At the DFT-r2SCAN level, alpha-titanium silicocarbide (at 600 K) shows a cubic forces at classical thermal displacements percent of harmonic of 17, a four phonon percent of heat carrying phonons scattering of 6 and a tunnelling percent of conductivity of 4. At the DFT-r2SCAN level, SrMgF4 [P21/c] (remark: has imaginary modes) shows a most imaginary phonon frequency of -13 cm-1, a highest phonon frequency of 566 cm-1 and a highest longitudinal phonon frequency at gamma of 565 cm-1. According to r2SCAN+rVV10, C₂H₃BF₄LiN [P2₁/c] has a rms displacement at 298 K (C, a) of 0.184 Å, a rms displacement at 298 K (C, b) of 0.191 Å, a rms displacement at 298 K (C, c) of 0.182 Å, a rms displacement at 298 K (N, a) of 0.214 Å, a rms displacement at 298 K (N, b) of 0.208 Å and a rms displacement at 298 K (N, c) of 0.187 Å. According to r2SCAN+rVV10 and r2SCAN, Ag2MgSiTe4 [I-42m] has a strongest infrared line of 227 cm-1, a strongest infrared line's intensity of 665 km/mol, a total infrared intensity of 1515 km/mol and a highest polar longitudinal frequency of 366 cm-1. According to r2SCAN+U+rVV10, CoSb₂F₈ [C2/m] (remark: has imaginary modes) has a most imaginary phonon frequency of -69 cm-1, a highest phonon frequency of 602 cm-1 and a highest longitudinal phonon frequency at gamma of 602 cm-1. According to DFT-r2SCAN, In₄AsP₃ [P-43m] (remark: signs depend on the cell's orientation) has a second-harmonic coefficient (d14) of -96.0 pm/V. At the r2SCAN+U level, niobium vanadium oxide (Nb₃VO₈) [Cm] (remark: has imaginary modes; may be too low, without LO-TO splitting) shows a highest phonon frequency of 836 cm-1. At the r2SCAN+rVV10 level, Gd₂Cl₃ (gadolinium sesquichloride) [C2/m] shows a rms displacement at 298 K (Gd, a) of 0.102 Å, a rms displacement at 298 K (Gd, b) of 0.093 Å, a rms displacement at 298 K (Gd, c) of 0.104 Å, a rms displacement at 298 K (Cl, a) of 0.111 Å, a rms displacement at 298 K (Cl, b) of 0.118 Å and a rms displacement at 298 K (Cl, c) of 0.112 Å.